First-principles data

Q: What does r2SCAN+rVV10 give for polar orthorhombic (Pca21) HfO2 with Sc on 6.25% of the cation sites and compensating vacancies on 1.56% of the O sites (clamped to the polar phase's (001) plane at 0% biaxial strain, in its own lowest orientation, one quasi-random Hf30Sc2O63 cell)?
A: The mean Bader charge of Sc is 2.12 e, the mean Bader charge of Hf is 2.73 e and the mean Bader charge of O is -1.37 e.